First-principles data

With PBEsol, we obtain for TaV2Si6 (C222) (remark: without LO-TO splitting) an ω_max(Γ) of 440 cm-1.
With HLE16, we obtain for Cu substituting for Si in SiC2N4 (Pn-3m) (1 in 4) a calculated largest eigenvalue gap in the neighborhood of the Fermi level of 4.058 eV and a calculated gap between the highest occupied and lowest unoccupied levels of 0.051 eV.
With HSE06, we obtain for La4BiAsPTe (P2/m) a calculated band-gap energy of 0.00 eV.
With r²SCAN, we obtain for Ca5CoO6 (C2/m) (remark: doubtful: two programs disagree under PBEsol) a calculated largest eigenvalue gap in the neighborhood of the Fermi level of 1.577 eV and a calculated gap between the highest occupied and lowest unoccupied levels of 1.577 eV.
With r²SCAN, we obtain for the (110) CaBi surface (P4/mmm) (5.2 Å slab) a surface energy σ of 0.56 J/m².
Calculations on the (100) Mg2Ru2P surface (P4/mbm) (9.0 Å slab) with PBEsol yield a work function φ of 3.65 eV.
With SevenNet-l3i5 (machine-learned potential), we obtain for a neutral Mg-on-Cd antisite (site 1 of 3) in MgCd5Te6 (P-4m2) (24-atom cell, from the pure elements) a formation enthalpy of -0.81 eV.
With r²SCAN, we obtain for Zn substituting for Ga (site 1 of 3) in La4Ga3Sn (Pmm2) (1 in 12) a mean density of states in a window of roughly ±0.4 eV centred on E_F of 0.894 states/eV per atom.
With PBEsol, we obtain for the (101) Zr3Mn2Zn surface (P4/mmm) (9.1 Å slab) a calculated band-gap energy of 0.00 eV.
With PBEsol, we obtain for the (100) TiMnO4 surface (I-4m2) (5.6 Å slab) a net magnetization of 0.50 μB per atom.
With HSEsol, we obtain for Ti8Al2C3NO2 (Cm) a calculated band-gap energy of 0.00 eV.
With HSE06, we obtain for MgAg2SiTe3S (Cm) a m_e* of 0.18 m₀.
Calculations on the (100) B2NP surface (Pmn21) (12.9 Å slab) with HISS yield an electron affinity χ of 3.42 eV.
Calculations on a neutral Mo-on-Ni antisite in MoRu2Ni (P4/mmm) (32-atom cell, from the pure elements) with AM05 (remark: doubtful: it includes the strain energy of another functional's geometry) yield a formation enthalpy of 0.55 eV.
Calculations on W on the Sc site (site 2 of 2) in Sc6As5Te (C2/m) (1-in-18 replacement) with r²SCAN yield a lattice constant a of 6.756 angstrom, a b of 11.72 angstrom, a c-axis length of 6.758 angstrom, a ⟨d⟩ from the doped site to its 6 NNs of 2.697 angstrom and a volumetric strain based on volume per atom of -1.301 %.
With HSE06, we obtain for FeOs2RuAl8 (Pm) a net magnetization of 0.16 μB per atom.
With HSE06, we obtain for the (100) RbAgHgTe2 surface (C2/m) (20.6 Å slab) a calculated minimum direct band gap of 1.058 eV.
Calculations on Mg5In6Ga (Immm) with PBEsol (remark: without LO-TO splitting) yield an ω_max(Γ) of 205 cm-1.
Calculations on As substituting for Se (site 3 of 3) in NbMoSe3Te (P-3m1) (1 in 18) with r2SCAN+rVV10 yield a substitutional energy of 1.43 eV.
Calculations on BaSrLi2Bi2Te6 (Pm) with LAK (remark: doubtful: it includes the strain energy of another functional's geometry) yield a BaLiBiTe3–SrLiBiTe3 mixing energy (P21/m endmembers as reference) of 2.983 meV per atom.
With PBEsol, we obtain for S on the O site in Li3SrNb4O12 (Im-3) (1-in-24 replacement) a mean density of states in a window of roughly ±0.4 eV centred on E_F of 0.163 states/eV per atom.
With WC, we obtain for the (110) L10 VPt surface (9.4 Å slab) (remark: doubtful: it includes the strain energy of another functional's geometry) a surface energy σ of 2.99 J/m².
With BLYP, we obtain for Cu5PdAu6In4 (Fmmm) (remark: doubtful: it includes the strain energy of another functional's geometry) a Pd3Au3In2–Cu3Au3In2 mixing energy (Pmmm endmembers as reference) of -0.521 meV per atom.
With MACE-MPA-0 (machine-learned potential), we obtain for KLi2As (Pmmn) a bulk modulus B of 24 GPa.